When cubic perovskite CaNbO3 (Pm-3m) is calculated with r²SCAN (remark: doubtful: it includes the strain energy of another functional's geometry), the formation energy is -3.02 eV per atom.